DFT results

| Compound | Symmetry | Case | Theory | Remark | top zone-centre optical mode [1/cm] |
|---|---|---|---|---|---|
| RhTeS2 | C2/m, no. 12 | +1.6% biaxial strain in the (001) plane | HISS | without LO-TO splitting | 381 |
| Hf2ZrTi3N6 | C2/m | -1.6% uniaxial strain along [100] | PBEsol | without LO-TO splitting | 563 |